{"compound": "V3B2", "space_group": "P4/mbm", "method": "DFT (r2SCAN)", "rms thermal displacement of V atoms parallel to c at 298 K [Å]": 0.047, "u_rms,⊥c(V, 298 K) [Å]": 0.047, "rms thermal displacement of B atoms parallel to c at 298 K [Å]": 0.062, "u_rms,⊥c(B, 298 K) [Å]": 0.059}
{"compound": "Cr2AlC MAX phase", "space_group": "P63/mmc", "method": "DFT (r2SCAN)", "rms thermal displacement of Cr atoms parallel to c at 298 K [Å]": 0.055, "u_rms,⊥c(Cr, 298 K) [Å]": 0.054, "rms thermal displacement of Al atoms parallel to c at 298 K [Å]": 0.063, "u_rms,⊥c(Al, 298 K) [Å]": 0.073, "rms thermal displacement of C atoms parallel to c at 298 K [Å]": 0.067, "u_rms,⊥c(C, 298 K) [Å]": 0.059}
{"compound": "ordered Mg₀.₂₅Hg₀.₂₅Zn₀.₅Se", "space_group": "#121", "method": "r2SCAN+rVV10", "rms thermal displacement of Mg atoms parallel to c at 298 K [Å]": 0.117, "u_rms,⊥c(Mg, 298 K) [Å]": 0.124, "rms thermal displacement of Hg atoms parallel to c at 298 K [Å]": 0.144, "u_rms,⊥c(Hg, 298 K) [Å]": 0.160, "rms thermal displacement of Zn atoms parallel to c at 298 K [Å]": 0.124, "u_rms,⊥c(Zn, 298 K) [Å]": 0.124}
{"compound": "BaAgB9O15", "space_group": "R3c", "method": "DFT (r2SCAN)", "rms thermal displacement of O atoms parallel to c at 298 K [Å]": 0.112, "u_rms,⊥c(O, 298 K) [Å]": 0.123}
{"compound": "K₂Co(SeO₄)₂·2H₂O", "space_group": "#2", "method": "r2SCAN+U", "rms displacement of K along the a axis at 298 K [Å]": 0.162, "rms displacement of K along the b axis at 298 K [Å]": 0.126, "rms thermal displacement of K atoms parallel to c at 298 K [Å]": 0.148, "rms displacement of Co along the a axis at 298 K [Å]": 0.092, "rms displacement of Co along the b axis at 298 K [Å]": 0.106, "rms thermal displacement of Co atoms parallel to c at 298 K [Å]": 0.108}
{"compound": "SrLaCoO₄", "space_group": "#63", "method": "r2SCAN+U", "rms displacement of Sr along the a axis at 298 K [Å]": 0.070, "rms displacement of Sr along the b axis at 298 K [Å]": 0.062, "rms thermal displacement of Sr atoms parallel to c at 298 K [Å]": 0.071, "rms displacement of La along the a axis at 298 K [Å]": 0.068, "rms displacement of La along the b axis at 298 K [Å]": 0.057, "rms thermal displacement of La atoms parallel to c at 298 K [Å]": 0.067}
{"compound": "gamma-TiAl", "space_group": "P4/mmm", "method": "DFT (r2SCAN)", "rms thermal displacement of Ti atoms parallel to c at 298 K [Å]": 0.075, "u_rms,⊥c(Ti, 298 K) [Å]": 0.070, "rms thermal displacement of Al atoms parallel to c at 298 K [Å]": 0.070, "u_rms,⊥c(Al, 298 K) [Å]": 0.076}
{"compound": "BaTaF₇", "space_group": "#11", "method": "DFT (r2SCAN)", "rms displacement of F along the a axis at 298 K [Å]": 0.142, "rms displacement of F along the b axis at 298 K [Å]": 0.152, "rms thermal displacement of F atoms parallel to c at 298 K [Å]": 0.147}
{"compound": "ZnMnWO6", "space_group": "P42nm", "method": "r2SCAN+U", "rms thermal displacement of Zn atoms parallel to c at 298 K [Å]": 0.063, "u_rms,⊥c(Zn, 298 K) [Å]": 0.084, "rms thermal displacement of Mn atoms parallel to c at 298 K [Å]": 0.052, "u_rms,⊥c(Mn, 298 K) [Å]": 0.058, "rms thermal displacement of W atoms parallel to c at 298 K [Å]": 0.051, "u_rms,⊥c(W, 298 K) [Å]": 0.055}
{"compound": "SrCaFe(PO₄)₂", "space_group": "#2", "method": "r2SCAN+U", "rms displacement of Sr along the a axis at 298 K [Å]": 0.109, "rms displacement of Sr along the b axis at 298 K [Å]": 0.096, "rms thermal displacement of Sr atoms parallel to c at 298 K [Å]": 0.087, "rms displacement of Ca along the a axis at 298 K [Å]": 0.095, "rms displacement of Ca along the b axis at 298 K [Å]": 0.085, "rms thermal displacement of Ca atoms parallel to c at 298 K [Å]": 0.084}
{"compound": "BaSr₂CaSb₂O", "space_group": "#107", "method": "r2SCAN+rVV10", "rms thermal displacement of Sb atoms parallel to c at 298 K [Å]": 0.099, "u_rms,⊥c(Sb, 298 K) [Å]": 0.103, "rms thermal displacement of O atoms parallel to c at 298 K [Å]": 0.121, "u_rms,⊥c(O, 298 K) [Å]": 0.090}
{"compound": "Sr₃Si₂As₄", "space_group": "#15", "method": "r2SCAN+rVV10", "rms displacement of As along the a axis at 298 K [Å]": 0.096, "rms displacement of As along the b axis at 298 K [Å]": 0.088, "rms thermal displacement of As atoms parallel to c at 298 K [Å]": 0.091}
{"compound": "NaSr₃RuO₆", "space_group": "#167", "method": "DFT (r2SCAN)", "rms thermal displacement of Na atoms parallel to c at 298 K [Å]": 0.076, "u_rms,⊥c(Na, 298 K) [Å]": 0.102, "rms thermal displacement of Sr atoms parallel to c at 298 K [Å]": 0.077, "u_rms,⊥c(Sr, 298 K) [Å]": 0.076, "rms thermal displacement of Ru atoms parallel to c at 298 K [Å]": 0.058, "u_rms,⊥c(Ru, 298 K) [Å]": 0.058}
{"compound": "BaMg₃GeN₄", "space_group": "#8", "method": "DFT (r2SCAN)", "rms displacement of Ba along the a axis at 298 K [Å]": 0.083, "rms displacement of Ba along the b axis at 298 K [Å]": 0.079, "rms thermal displacement of Ba atoms parallel to c at 298 K [Å]": 0.085, "rms displacement of Mg along the a axis at 298 K [Å]": 0.076, "rms displacement of Mg along the b axis at 298 K [Å]": 0.070, "rms thermal displacement of Mg atoms parallel to c at 298 K [Å]": 0.078}
{"compound": "SnTeSe₄", "space_group": "#12", "method": "r2SCAN+rVV10", "rms displacement of Sn along the a axis at 298 K [Å]": 0.140, "rms displacement of Sn along the b axis at 298 K [Å]": 0.096, "rms thermal displacement of Sn atoms parallel to c at 298 K [Å]": 0.111, "rms displacement of Te along the a axis at 298 K [Å]": 0.153, "rms displacement of Te along the b axis at 298 K [Å]": 0.097, "rms thermal displacement of Te atoms parallel to c at 298 K [Å]": 0.109}
{"compound": "α-manganese sulfate", "method": "r2SCAN+U", "rms displacement of O along the a axis at 298 K [Å]": 0.102, "rms displacement of O along the b axis at 298 K [Å]": 0.107, "rms thermal displacement of O atoms parallel to c at 298 K [Å]": 0.106}